Computed values

second intermediate in the aqueous cleavage of the Ti-N bond of Ti(OH)3-NHTi(OH)3 (a cluster model of the oxidised surface of a nitride of Ti) by oxalic acid, 3 further explicit waters, etchant at 1 mol/L, a path on which the metal first binds the new group; at this point: with the bond whole and a new group other than water on the metal; ωB97M-V/SMD//B3LYP-D4; Ti(central)–N(leaving) Wiberg index: 0.55